Formula & Space group & Functional & Remark & Energy of mixing from BaCaSb and BaScSb in the P4/nmm structure [meV/atom] \\
\hline
tetragonal ScCaBa$_2$Sb$_2$ & No. 115 & DFT (LDA) & doubtful: it includes the strain energy of another functional's geometry & 52.22 \\
Ba4CaSc3Sb4 & I-42m & vdW-DF3-opt1 & - & 27.13 \\